With LDA, we obtain for wurtzite GaN co-doped with Sr (8.33% of cation sites) and Si (8.33% of cation sites) (stress-free, one quasi-random Ga40Sr4Si4N48 cell, lowest unconstrained path found for polarization reversal in 48 formula units) (remark: not checked against measurements) a switching barrier Eb of 91.5 meV per formula unit.

Calculations on an In vacancy near the In-terminated InP(001)/Al2O3 interface (1.2 Å into the InP from interface 1, the upper cation-terminated (001) face of InP against Al2O3, at a site bonded to 2 O + 2 P, Fermi level at the VBM of InP, against tetragonal In) with r²SCAN (remark: one site in one model; the defect moves or rebonds away from this site; not checked against measurements) yield an E_f (q = 0) of 2.51 eV.

Calculations on iridium interstitial in amorphous LaAlO3 (charge 0, mean over cells) with r2SCAN+rVV10 on r2SCAN geometries (remark: not checked against measurements; a learned potential made the glass) yield a migration energy barrier to a distance of 10 Å, referenced to the lowest site of 1.90 eV.

Calculations on gallium-site calcium neighboring the lithium interstitial (Ca_Ga–Li_i) in β-gallium oxide (space group C2/m) (charge +1, spin 1/2, on the Ga site with 6 O at a mean 2.00 Å, about C1 symmetry, nucleus: Ga with 4 O at 1.80 to 1.91 Å, 1.91 Å from the atom with the most spin) with HSE06 (remark: the isotropic part lacks core polarization) yield a ⁶⁹Ga isotropic hyperfine coupling of -71.9 MHz and a ⁶⁹Ga anisotropic hyperfine parameter b (A∥ = a + 2b) of 1.86 MHz.

Calculations on an O atom (neighbours Zn at 1.87 Å (which has 4 O), Ga at 1.88 Å (5 O), Zn at 1.95 Å (4 O)) in a-GaZnO (Ga:Zn = 2:1) (defect-free, quenched sample 8, 1 eV broadening, energy scale calibrated to ZnO's measured peak) with r2SCAN with a full core hole (remark: not checked against measurements; a learned potential made the glass) yield an absolute height of the 1st of 3 peaks in the oxygen K-edge absorption spectrum of 1.16 Mb, an absolute height of the 2nd of 3 peaks in the oxygen K-edge absorption spectrum of 0.64 Mb and an O K-edge XANES intensity at the top of peak 3 of 3 (as a cross section) of 0.39 Mb.

Calculations on a Mo atom (bonded to 6 F) of intact adsorbed MoF6 on fluorinated monoclinic HfO2(-111) surface (18.3 F/nm²) (coverage 0.76 per nm²) with r2SCAN+rVV10 (remark: the surface is metastable, as it has a lower form; a bond of the surface opens) yield a length of the shortest molybdenum–fluorine bond of 1.81 Å, a maximum Mo–F bond length of 1.91 Å and a vertical distance above the highest heavy atom of the adsorbate-free surface of 1.9 Å.

Calculations on beryllium interstitial in amorphous W2C (relaxed from the largest voids, mean over sites) with RPBE on r2SCAN geometries (remark: not checked against measurements; a learned potential made the glass; the glass settled further at some sites) yield a solution energy relative to bulk Be of -0.31 eV.

With HISS, we obtain for an N dangling bond + H, backed by two Si, near the interface of Si3N4 on polar Al0.25Ga0.75N faces (5.3 Å into the amorphous Si3N4 from interface 1, the metal face, (0001), of Al0.25Ga0.75N against Si3N4) (remark: one site in one model; a lower structure may be missing; not checked against measurements) a binding energy with respect to free atomic hydrogen for a mid-gap Fermi level in Al0.25Ga0.75N (positive means favourable) of 4.42 eV and a hydrogen binding energy referenced to the isolated atom in the n-type limit (Fermi energy at the CBM of Al0.25Ga0.75N, positive if favorable) of 2.44 eV.